## stibivanite-2O (VSb2O5)
r2SCAN+U results
mean Bader basin volume (V): 7.9 Å³
mean Bader basin volume (Sb): 20.4 Å³
mean Bader basin volume (O): 14.4 Å³

## ilmenite-type NaNbO3 (R-3)
r2SCAN results
formation energy: -2.74 eV per atom
experimental value: NaNbO3 (orthorhombic, Pbcm): formation enthalpy -1287 kJ/mol (298 K)